Simulation summary

We ran DFT (PBEsol) on Co<sub>2</sub>GaSn (No. 123) and found that its net magnetization is 0.34 μB per atom.

When CoCu (P3m1) (-1.5% biaxial strain in the (0001) plane) is calculated with WC, the net magnetization is 0.78 μB per atom.